Calculated properties

When Ba$_2$ZnS$_2$F$_2$ (P$\bar{4}$m2, #115) is calculated with DFT-r2SCAN, the bandgap pressure coefficient α$_P$ is 31.7 meV/GPa, the calculated volumetric deformation potential of the energy gap is -1.86 eV, the calculated volume deformation potential of the minimum direct band gap is -1.86 eV and the K is 58.5 GPa.

We ran DFT-r2SCAN on Ba(O2)3 (C2/c) and found that its bandgap pressure coefficient α$_P$ is -80.8 meV/GPa, its calculated volumetric deformation potential of the energy gap is 1.92 eV, its calculated volume deformation potential of the minimum direct band gap is 1.04 eV, its relative change in magnetic moment per unit volumetric strain, (dM/M)/(dV/V) is 0.04 and its K is 23.8 GPa.

We ran r²SCAN+rVV10 on C$_{26}$H$_{24}$CoN$_2$O$_{12}$ (P$\bar{1}$, #2) and found that its bandgap pressure coefficient α$_P$ is -80.7 meV/GPa, its calculated volumetric deformation potential of the energy gap is 1.41 eV, its calculated volume deformation potential of the minimum direct band gap is 1.41 eV and its K is 17.5 GPa.

When V$_2$Si$_2$O$_7$ (Fd$\bar{3}$m, #227) is calculated with r²SCAN+U, the bandgap pressure coefficient α$_P$ is 3.5 meV/GPa, the calculated volumetric deformation potential of the energy gap is -0.99 eV, the calculated volume deformation potential of the minimum direct band gap is -0.99 eV, the relative change in magnetic moment per unit volumetric strain, (dM/M)/(dV/V) is 0.22 and the K is 282 GPa.